LDA predicts that RbNaGe2H6 in Pm, no. 6 has an energy of formation of -0.23 eV per atom.
PET-OMAD-S (machine-learned potential) gives Ru3Al5 in I4mm, no. 107 an energy of formation of -0.41 eV per atom.
SevenNet-0 (machine-learned potential) predicts that Mn3Pb in Pm-3m, no. 221 (remark: not the ground state) has an energy of formation of 0.42 eV per atom.
WC gives Sc2O2S (scandium oxysulphide) in P-3m1, no. 164 (remark: doubtful: it includes the strain energy of another functional's geometry) an energy of formation of -3.14 eV per atom. When Sc2O2S (hexagonal, P63/mmc) is measured, the formation enthalpy is -1828 kJ/mol (298 K).
evGW0@r2SCAN predicts that CsRbHCl in R3m, no. 160 (+1.6% biaxial strain in the (0001) plane, other dimensions held) has a computed smallest direct gap of 6.405 eV.
r²SCAN predicts that PdNiGe in P4/nmm, no. 129 has a resistivity at 300 K of 11.7 μΩ cm.
HSE predicts that Au3ZnGa2 in P4/mmm, no. 123 has a computed band gap of 0.00 eV.
PET-MAD-S 1.6 (machine-learned potential) gives ScAlCO in P6_3mc, no. 186 (+1.6% uniaxial strain along [1-100]) an energy relative to the unstrained cell of 2.758 meV/atom and a uniaxial stress, positive in tension of 4.634 GPa.
TPSS gives CaPb2SnTe4 in P4/mmm (+2.4% biaxial strain in the (001) plane) a computed smallest direct gap of 1.054 eV.
PBEsol+DMFT gives RhNi2Mg3 in P4/mmm a largest lasting moment of a d shell in the paramagnet of 0.056 μB, a largest instantaneous moment of a d shell of 0.960 μB and a mass enhancement of the quasiparticles of 1.215.
r2SCAN0 predicts that tetragonal germanium disulphide in I-42d, no. 122 has a computed band gap of 4.45 eV. Experiment gives GeS2 (amorphous) an optical gap of 3.15 eV.
SOGGA11 predicts that B3N2P in Imm2, no. 44 has a shear modulus (Hill average) of 253.1 GPa, a Young's modulus (Hill average) of 585.2 GPa, a Poisson's ratio (Hill average) of 0.156, a Vickers hardness (empirical estimate) of 38.21 GPa and a longitudinal speed of sound in a polycrystal of 13.59 km/s.